Formula & Space group & Method & Voigt–Reuss–Hill shear modulus [GPa] & VRH Young's modulus [GPa] & ν$_H$ \\
\hline
ThBrCl & P2$_1$/m & rVV10 & 17.11 & 43.55 & 0.273 \\